crystal	symmetry	case	theory	density of states within about 0.2 eV of the Fermi level [states/eV per atom]
NbGaC2(11-20) surface	P-3m1, No. 164	thickness t = 5.3 Å	DFT-PBE	0.247